First-principles data

AuHfPd (I4mm) / GGA-PBEsol / elastic constant C13: 129.4 GPa / elastic constant C33: 326.5 GPa / elastic constant C44: 75.98 GPa / Poisson's ratio (Voigt–Reuss–Hill average): 0.338
Co2CuW (I4/mmm) / GGA-PBEsol / elastic constant C13: 239.5 GPa / elastic constant C33: 375.0 GPa / elastic constant C44: 165.3 GPa / Poisson's ratio (Voigt–Reuss–Hill average): 0.314 / longitudinal acoustic velocity (polycrystalline average): 5.772 km/s / speed of sound (shear waves, polycrystal): 3.006 km/s
FeLa2Rh4Sb3 (P-4m2), in the La2Rh4FeAs3 lattice / GGA-PBEsol / elastic constant C13: 223.5 GPa / elastic constant C33: 329.5 GPa / elastic constant C44: 69.07 GPa / largest local magnetic moment (spin contribution): 2.650 Bohr magnetons / Poisson's ratio (Voigt–Reuss–Hill average): 0.385 / longitudinal acoustic velocity (polycrystalline average): 5.516 km/s
MgMnSi (P4/nmm) / rVV10 / elastic constant C13: 53.87 GPa / elastic constant C33: 172.7 GPa / elastic constant C44: 46.66 GPa / largest local magnetic moment (spin contribution): 1.825 Bohr magnetons / spin-orbit-induced magnetic anisotropy energy (positive for an easy axis): 0.078 meV per atom / MAE per unit volume (positive for easy-axis anisotropy): 0.800 MJ/m³
As2BrCa4I (R-3m) / GGA-PBEsol / elastic constant C13: 19.68 GPa / elastic constant C33: 50.97 GPa / elastic constant C44: 19.13 GPa / Poisson's ratio (Voigt–Reuss–Hill average): 0.246 / longitudinal acoustic velocity (polycrystalline average): 4.079 km/s / speed of sound (shear waves, polycrystal): 2.367 km/s
Mn2Co3Si (P63/mmc), on the lattice of Ti2Co3Si / GGA-PBEsol / elastic constant C13: 90.06 GPa / elastic constant C33: 249.4 GPa / elastic constant C44: 63.02 GPa / largest local magnetic moment (spin contribution): 3.324 Bohr magnetons / Poisson's ratio (Voigt–Reuss–Hill average): 0.312 / longitudinal acoustic velocity (polycrystalline average): 5.587 km/s
Ca6F6O2S (P-31m) / HSE06+D3(BJ) / elastic constant C13: 60.71 GPa / elastic constant C33: 133.2 GPa / elastic constant C44: 59.21 GPa / Poisson's ratio (Voigt–Reuss–Hill average): 0.277
HfCr4Zn3 (P4/mmm), on the lattice of HfCr4Al3 / r²SCAN / elastic constant C13: 93.02 GPa / elastic constant C33: 159.9 GPa / elastic constant C44: 94.95 GPa / largest local magnetic moment (spin contribution): 3.512 Bohr magnetons / Poisson's ratio (Voigt–Reuss–Hill average): 0.257 / longitudinal acoustic velocity (polycrystalline average): 5.067 km/s
HgRb2Se4Sn (I-42m) / GGA-PBEsol / elastic constant C13: 8.52 GPa / elastic constant C33: 59.96 GPa / elastic constant C44: 7.72 GPa / Poisson's ratio (Voigt–Reuss–Hill average): 0.278 / longitudinal acoustic velocity (polycrystalline average): 2.502 km/s / speed of sound (shear waves, polycrystal): 1.388 km/s
As3B6PSb2 (P3m1) / GAM / elastic constant C13: 29.73 GPa / elastic constant C33: 321.3 GPa / elastic constant C44: 110.5 GPa / Poisson's ratio (Voigt–Reuss–Hill average): 0.131 / theoretical Vickers hardness (H_v, empirical model): 18.28 GPa / longitudinal acoustic velocity (polycrystalline average): 7.334 km/s
CrPd12Zn3 (P4/mmm) / GGA-PBEsol / elastic constant C13: 164.4 GPa / elastic constant C33: 224.8 GPa / elastic constant C44: 80.66 GPa / largest local magnetic moment (spin contribution): 2.540 Bohr magnetons / Poisson's ratio (Voigt–Reuss–Hill average): 0.365 / longitudinal acoustic velocity (polycrystalline average): 4.810 km/s
I2Sr2Te (P-3m1) / rev-vdW-DF2 / elastic constant C13: 10.47 GPa / elastic constant C33: 20.57 GPa / elastic constant C44: 7.48 GPa / median of the optical transition energies: 5.771 eV / Poisson's ratio (Voigt–Reuss–Hill average): 0.274
FeIr2Mo (P4/mmm) / HSE / elastic constant C13: 231.5 GPa / elastic constant C33: 606.6 GPa / elastic constant C44: 263.6 GPa / Poisson's ratio (Voigt–Reuss–Hill average): 0.230 / longitudinal acoustic velocity (polycrystalline average): 6.255 km/s / speed of sound (shear waves, polycrystal): 3.702 km/s
Mn3NbFe2 (P4/mmm) / GGA-PBEsol / elastic constant C13: 183.2 GPa / elastic constant C33: 349.2 GPa / elastic constant C44: 78.99 GPa / largest local magnetic moment (spin contribution): 1.991 Bohr magnetons / Poisson's ratio (Voigt–Reuss–Hill average): 0.345 / longitudinal acoustic velocity (polycrystalline average): 6.277 km/s
La2Rh4FeAs3 (P-4m2) / GGA-PBEsol / elastic constant C13: 125.8 GPa / elastic constant C33: 233.3 GPa / elastic constant C44: 70.25 GPa / largest local magnetic moment (spin contribution): 2.706 Bohr magnetons / Poisson's ratio (Voigt–Reuss–Hill average): 0.324 / longitudinal acoustic velocity (polycrystalline average): 5.092 km/s
HgLiRbTe2 (I-4m2) / DFT-LDA / elastic constant C13: 15.94 GPa / elastic constant C33: 40.56 GPa / elastic constant C44: 8.90 GPa / Poisson's ratio (Voigt–Reuss–Hill average): 0.300 / longitudinal acoustic velocity (polycrystalline average): 2.587 km/s / speed of sound (shear waves, polycrystal): 1.383 km/s
Co2NNiPt (P4/mmm), pressurized to 10 GPa / GGA-PBEsol / elastic constant C13: 206.3 GPa / elastic constant C33: 488.9 GPa / elastic constant C44: 95.72 GPa / largest local magnetic moment (spin contribution): 1.374 Bohr magnetons / Poisson's ratio (Voigt–Reuss–Hill average): 0.326 / longitudinal acoustic velocity (polycrystalline average): 6.081 km/s
ScPtAg2 (P4/mmm) / r²SCAN / elastic constant C13: 99.50 GPa / elastic constant C33: 138.1 GPa / elastic constant C44: 24.74 GPa / Poisson's ratio (Voigt–Reuss–Hill average): 0.401 / longitudinal acoustic velocity (polycrystalline average): 3.820 km/s / speed of sound (shear waves, polycrystal): 1.551 km/s
AsClSr2 (R-3m) / HSE / elastic constant C13: 16.55 GPa / elastic constant C33: 39.45 GPa / elastic constant C44: 14.99 GPa / Poisson's ratio (Voigt–Reuss–Hill average): 0.254 / longitudinal acoustic velocity (polycrystalline average): 3.734 km/s / speed of sound (shear waves, polycrystal): 2.144 km/s
B2GaNP2 (P3m1), in the GaB2NAs2 lattice / GGA-PBEsol / elastic constant C13: 14.52 GPa / elastic constant C33: 282.8 GPa / elastic constant C44: 96.37 GPa / Poisson's ratio (Voigt–Reuss–Hill average): 0.099 / longitudinal acoustic velocity (polycrystalline average): 8.408 km/s / speed of sound (shear waves, polycrystal): 5.611 km/s
Li2Lu2PbPd2Si (R3m) / r²SCAN / elastic constant C13: 49.42 GPa / elastic constant C33: 183.7 GPa / elastic constant C44: 35.12 GPa / Poisson's ratio (Voigt–Reuss–Hill average): 0.301 / longitudinal acoustic velocity (polycrystalline average): 3.960 km/s / speed of sound (shear waves, polycrystal): 2.111 km/s
Pt2Si2TiZr (P-4m2) / GGA-PBEsol / elastic constant C13: 138.6 GPa / elastic constant C33: 244.1 GPa / elastic constant C44: 84.05 GPa / Poisson's ratio (Voigt–Reuss–Hill average): 0.321 / longitudinal acoustic velocity (polycrystalline average): 5.397 km/s / speed of sound (shear waves, polycrystal): 2.770 km/s
Fe4Cd3Ge (P4/mmm), on the lattice of Fe4Al3Ge / GGA-PBEsol / elastic constant C13: 326.3 GPa / elastic constant C33: 389.2 GPa / elastic constant C44: 210.3 GPa / largest local magnetic moment (spin contribution): 1.805 Bohr magnetons / Poisson's ratio (Voigt–Reuss–Hill average): 0.370
C5Si4Sn (R3m) / GFN1-xTB (tight binding) / elastic constant C13: 81.16 GPa / elastic constant C33: 424.2 GPa / elastic constant C44: 91.90 GPa / Poisson's ratio (Voigt–Reuss–Hill average): 0.247 / theoretical Vickers hardness (H_v, empirical model): 18.36 GPa / longitudinal acoustic velocity (polycrystalline average): 9.341 km/s
Ca6SO2Cl6 (P-31m) / HSE06+D3(BJ) / elastic constant C13: 15.56 GPa / elastic constant C33: 40.34 GPa / elastic constant C44: 10.48 GPa / Poisson's ratio (Voigt–Reuss–Hill average): 0.284
OsPt4Ni3 (I4/mmm) / r²SCAN / elastic constant C13: 203.3 GPa / elastic constant C33: 349.4 GPa / elastic constant C44: 96.96 GPa / largest local magnetic moment (spin contribution): 0.943 Bohr magnetons / Poisson's ratio (Voigt–Reuss–Hill average): 0.341 / longitudinal acoustic velocity (polycrystalline average): 4.575 km/s
SSeSn2 (R3m), in the Ge2SSe lattice / rVV10 / elastic constant C13: 39.84 GPa / elastic constant C33: 67.34 GPa / elastic constant C44: 24.73 GPa / Poisson's ratio (Voigt–Reuss–Hill average): 0.349
Co2Gd3Zn (P4/mmm) / GGA-PBEsol (remark: doubtful) / elastic constant C13: 53.64 GPa / elastic constant C33: 114.6 GPa / elastic constant C44: 28.74 GPa / largest local magnetic moment (spin contribution): 7.099 Bohr magnetons / Poisson's ratio (Voigt–Reuss–Hill average): 0.315 / longitudinal acoustic velocity (polycrystalline average): 3.606 km/s
AgHfPd (I4mm) / GGA-PBEsol / elastic constant C13: 112.7 GPa / elastic constant C33: 261.6 GPa / elastic constant C44: 71.67 GPa / Poisson's ratio (Voigt–Reuss–Hill average): 0.337
CrPd6Rh (P4/mmm) / GGA-PBEsol (remark: not the ground state; doubtful) / elastic constant C13: 166.8 GPa / elastic constant C33: 259.6 GPa / elastic constant C44: 108.5 GPa / largest local magnetic moment (spin contribution): 2.853 Bohr magnetons / Poisson's ratio (Voigt–Reuss–Hill average): 0.328 / longitudinal acoustic velocity (polycrystalline average): 5.137 km/s
KInCl3 (R-3) / r²SCAN / elastic constant C13: 13.17 GPa / elastic constant C33: 19.50 GPa / elastic constant C44: 5.70 GPa / Poisson's ratio (Voigt–Reuss–Hill average): 0.369 / longitudinal acoustic velocity (polycrystalline average): 3.037 km/s / speed of sound (shear waves, polycrystal): 1.384 km/s
AlCoCu (P3m1) / GGA-PBEsol / elastic constant C13: 86.46 GPa / elastic constant C33: 265.8 GPa / elastic constant C44: 68.44 GPa / largest local magnetic moment (spin contribution): 1.745 Bohr magnetons / Poisson's ratio (Voigt–Reuss–Hill average): 0.308 / longitudinal acoustic velocity (polycrystalline average): 5.829 km/s